First-principles data

Task: estimate the PET-OMAD-S (machine-learned potential) result for MoRh2Al3 (P4/mmm).
Answer: bulk modulus B 188 GPa